Calculated properties

1. BaScP2O8 in P-3m1: GAM formation energy per atom -2.48 eV per atom
2. davemaoite (CaSiO3) in Pm-3m: MACE-MPA-0 (machine-learned potential) formation energy per atom -2.94 eV per atom [measured: CaSiO3 (α (cyclowollastonite), P-1): formation enthalpy = -1628.4 kJ/mol (298.15 K)]